{"formula": "tetragonal Cr2BaAs2", "sg": "I4/mmm, no. 139", "xc": "r2SCAN", "remark": "not the ground state", "total magnetic moment per atom [Bohr magnetons per atom]": 1.09}
{"formula": "hexagonal RuMo", "sg": "P-6m2, no. 187", "case": "(11-20) slab, 9.6 Å thin film", "xc": "PBEsol", "⟨dNN⟩ [Å]": 2.583, "height difference between the highest and lowest nuclei in the film [Å]": 7.965, "shortest nearest-neighbor distance [Å]": 2.539}